tetragonal Al2Ga2Au3CuTe8 in P-4, temperature: 600, bands: hse06, carriers: holes, doping: 19 | AMSET without the carriers' screening of phonons (r²SCAN's bands fitted to HSE06's, with spin-orbit coupling) | AMSET thermopower at 600 K for 10¹⁹ cm⁻³ hole doping 342 μV/K | peak thermoelectric power factor (PF) for holes calculated with AMSET at 600 K 18.6 μW/(cm K²) | AMSET best-axis power factor S²σ at optimal hole doping at 600 K 19.5 μW/(cm K²) | thermoelectric power factor (PF) anisotropy ratio, best/worst axis, with hole doping optimized for the best axis (AMSET, T = 600 K) 1.2 | p-type zT_max at 600 K for an assumed κ_lat 0.70
orthorhombic HgCu2SiTe4 in Pmn21, temperature: 600, bands: hse06, carriers: holes, doping: 19 | AMSET without the carriers' screening of phonons (r²SCAN's bands fitted to HSE06's, with spin-orbit coupling) | AMSET thermopower at 600 K for 10¹⁹ cm⁻³ hole doping 344 μV/K | peak thermoelectric power factor (PF) for holes calculated with AMSET at 600 K 17.3 μW/(cm K²) | AMSET best-axis power factor S²σ at optimal hole doping at 600 K 18.4 μW/(cm K²) | thermoelectric power factor (PF) anisotropy ratio, best/worst axis, with hole doping optimized for the best axis (AMSET, T = 600 K) 1.2 | p-type zT_max at 600 K for an assumed κ_lat 0.63
tetragonal LaPb4TlSe6 in I41/amd, temperature: 600, bands: hse06, carriers: holes, doping: 19 | AMSET without the carriers' screening of phonons (r²SCAN's bands fitted to HSE06's, with spin-orbit coupling) | AMSET thermopower at 600 K for 10¹⁹ cm⁻³ hole doping 229 μV/K | peak thermoelectric power factor (PF) for holes calculated with AMSET at 600 K 8.0 μW/(cm K²) | AMSET best-axis power factor S²σ at optimal hole doping at 600 K 11.9 μW/(cm K²) | thermoelectric power factor (PF) anisotropy ratio, best/worst axis, with hole doping optimized for the best axis (AMSET, T = 600 K) 187.2 | p-type zT_max at 600 K for an assumed κ_lat 0.23
orthorhombic CuCsO2 in Cmcm, temperature: 600, bands: hse06, carriers: holes, doping: 19 | AMSET without the carriers' screening of phonons (r²SCAN's bands fitted to HSE06's, with spin-orbit coupling) | AMSET thermopower at 600 K for 10¹⁹ cm⁻³ hole doping 582 μV/K | peak thermoelectric power factor (PF) for holes calculated with AMSET at 600 K 2.0 μW/(cm K²) | AMSET best-axis power factor S²σ at optimal hole doping at 600 K 5.1 μW/(cm K²) | thermoelectric power factor (PF) anisotropy ratio, best/worst axis, with hole doping optimized for the best axis (AMSET, T = 600 K) 12.4 | p-type zT_max at 600 K for an assumed κ_lat 0.11
monoclinic Sn7BaS8 in Cm, temperature: 600, bands: hse06, carriers: holes, doping: 19 | AMSET without the carriers' screening of phonons (r²SCAN's bands fitted to HSE06's, with spin-orbit coupling) | AMSET thermopower at 600 K for 10¹⁹ cm⁻³ hole doping 326 μV/K | peak thermoelectric power factor (PF) for holes calculated with AMSET at 600 K 5.0 μW/(cm K²) | AMSET best-axis power factor S²σ at optimal hole doping at 600 K 9.8 μW/(cm K²) | thermoelectric power factor (PF) anisotropy ratio, best/worst axis, with hole doping optimized for the best axis (AMSET, T = 600 K) 10.7 | p-type zT_max at 600 K for an assumed κ_lat 0.26
cubic Y4C3 in I-43d, temperature: 600, bands: hse06, carriers: holes, doping: 19 | AMSET without the carriers' screening of phonons (r²SCAN's bands fitted to HSE06's, with spin-orbit coupling) | AMSET thermopower at 600 K for 10¹⁹ cm⁻³ hole doping 320 μV/K | peak thermoelectric power factor (PF) for holes calculated with AMSET at 600 K 15.9 μW/(cm K²) | AMSET best-axis power factor S²σ at optimal hole doping at 600 K 15.9 μW/(cm K²) | thermoelectric power factor (PF) anisotropy ratio, best/worst axis, with hole doping optimized for the best axis (AMSET, T = 600 K) 1.0 | p-type zT_max at 600 K for an assumed κ_lat 0.61
tetragonal RaTe3 in P-421m, temperature: 600, bands: hse06, carriers: holes, doping: 19 | AMSET without the carriers' screening of phonons (r²SCAN's bands fitted to HSE06's, with spin-orbit coupling) | AMSET thermopower at 600 K for 10¹⁹ cm⁻³ hole doping 544 μV/K | peak thermoelectric power factor (PF) for holes calculated with AMSET at 600 K 10.2 μW/(cm K²) | AMSET best-axis power factor S²σ at optimal hole doping at 600 K 12.9 μW/(cm K²) | thermoelectric power factor (PF) anisotropy ratio, best/worst axis, with hole doping optimized for the best axis (AMSET, T = 600 K) 2.7 | p-type zT_max at 600 K for an assumed κ_lat 0.46
orthorhombic ScCuBaTe3 in Cmcm, temperature: 600, bands: hse06, carriers: holes, doping: 19 | AMSET without the carriers' screening of phonons (r²SCAN's bands fitted to HSE06's, with spin-orbit coupling) | AMSET thermopower at 600 K for 10¹⁹ cm⁻³ hole doping 267 μV/K | peak thermoelectric power factor (PF) for holes calculated with AMSET at 600 K 6.1 μW/(cm K²) | AMSET best-axis power factor S²σ at optimal hole doping at 600 K 7.8 μW/(cm K²) | thermoelectric power factor (PF) anisotropy ratio, best/worst axis, with hole doping optimized for the best axis (AMSET, T = 600 K) 2.2 | p-type zT_max at 600 K for an assumed κ_lat 0.22
orthorhombic In4S3 in Pnnm, temperature: 600, bands: hse06, carriers: holes, doping: 19 | AMSET without the carriers' screening of phonons (r²SCAN's bands fitted to HSE06's, with spin-orbit coupling) | AMSET thermopower at 600 K for 10¹⁹ cm⁻³ hole doping 373 μV/K | peak thermoelectric power factor (PF) for holes calculated with AMSET at 600 K 4.6 μW/(cm K²) | AMSET best-axis power factor S²σ at optimal hole doping at 600 K 5.8 μW/(cm K²) | thermoelectric power factor (PF) anisotropy ratio, best/worst axis, with hole doping optimized for the best axis (AMSET, T = 600 K) 1.8 | p-type zT_max at 600 K for an assumed κ_lat 0.25
Cu2ZnSiTe4 in I-4, temperature: 600, bands: hse06, carriers: holes, doping: 19 | AMSET without the carriers' screening of phonons (r²SCAN's bands fitted to HSE06's, with spin-orbit coupling) | AMSET thermopower at 600 K for 10¹⁹ cm⁻³ hole doping 352 μV/K
Ba3SnS in Pnma, temperature: 600, bands: hse06, carriers: holes, doping: 19 | AMSET without the carriers' screening of phonons (r²SCAN's bands fitted to HSE06's, with spin-orbit coupling) | AMSET thermopower at 600 K for 10¹⁹ cm⁻³ hole doping 505 μV/K | peak thermoelectric power factor (PF) for holes calculated with AMSET at 600 K 2.4 μW/(cm K²) | AMSET best-axis power factor S²σ at optimal hole doping at 600 K 3.2 μW/(cm K²) | thermoelectric power factor (PF) anisotropy ratio, best/worst axis, with hole doping optimized for the best axis (AMSET, T = 600 K) 1.9 | p-type zT_max at 600 K for an assumed κ_lat 0.14
NaAgIn2Se4 in P2/m | AMSET without the carriers' screening of phonons (r²SCAN's bands fitted to HSE06's, with spin-orbit coupling) | AMSET thermopower at 600 K for 10¹⁹ cm⁻³ hole doping 466 μV/K | hole POP scattering rate at 600 K (undoped crystal) 182.2 per ps | POP share of the total hole scattering rate at 600 K (pure crystal) 85 % | AMSET electrical conductivity at 600 K for a hole concentration of 10¹⁹ cm⁻³ 24 S/cm
Mg3Cd5Se16 in P1, temperature: 600, bands: hse06, carriers: holes, doping: 19 | AMSET without the carriers' screening of phonons (r²SCAN's bands fitted to HSE06's, with spin-orbit coupling) | AMSET thermopower at 600 K for 10¹⁹ cm⁻³ hole doping 460 μV/K | peak thermoelectric power factor (PF) for holes calculated with AMSET at 600 K 15.4 μW/(cm K²) | AMSET best-axis power factor S²σ at optimal hole doping at 600 K 18.9 μW/(cm K²) | thermoelectric power factor (PF) anisotropy ratio, best/worst axis, with hole doping optimized for the best axis (AMSET, T = 600 K) 1.4 | p-type zT_max at 600 K for an assumed κ_lat 0.68
cubic Cu3AgO2 in I4132, temperature: 600, bands: hse06, carriers: holes, doping: 19 | AMSET without the carriers' screening of phonons (r²SCAN's bands fitted to HSE06's, with spin-orbit coupling) | AMSET thermopower at 600 K for 10¹⁹ cm⁻³ hole doping 442 μV/K | peak thermoelectric power factor (PF) for holes calculated with AMSET at 600 K 7.7 μW/(cm K²) | AMSET best-axis power factor S²σ at optimal hole doping at 600 K 7.7 μW/(cm K²) | thermoelectric power factor (PF) anisotropy ratio, best/worst axis, with hole doping optimized for the best axis (AMSET, T = 600 K) 1.0 | p-type zT_max at 600 K for an assumed κ_lat 0.36
MgZn3Sb4 in P21, temperature: 600, bands: hse06, carriers: holes, doping: 19 | AMSET without the carriers' screening of phonons (r²SCAN's bands fitted to HSE06's, with spin-orbit coupling) | AMSET thermopower at 600 K for 10¹⁹ cm⁻³ hole doping 299 μV/K | peak thermoelectric power factor (PF) for holes calculated with AMSET at 600 K 31.3 μW/(cm K²) | AMSET best-axis power factor S²σ at optimal hole doping at 600 K 41.0 μW/(cm K²) | thermoelectric power factor (PF) anisotropy ratio, best/worst axis, with hole doping optimized for the best axis (AMSET, T = 600 K) 1.9 | p-type zT_max at 600 K for an assumed κ_lat 1.01
tetragonal AlAgGeSe4 in I-4, temperature: 600, bands: hse06, carriers: holes, doping: 19 | AMSET without the carriers' screening of phonons (r²SCAN's bands fitted to HSE06's, with spin-orbit coupling) | AMSET thermopower at 600 K for 10¹⁹ cm⁻³ hole doping 576 μV/K | peak thermoelectric power factor (PF) for holes calculated with AMSET at 600 K 13.1 μW/(cm K²) | AMSET best-axis power factor S²σ at optimal hole doping at 600 K 14.1 μW/(cm K²) | thermoelectric power factor (PF) anisotropy ratio, best/worst axis, with hole doping optimized for the best axis (AMSET, T = 600 K) 1.3 | p-type zT_max at 600 K for an assumed κ_lat 0.63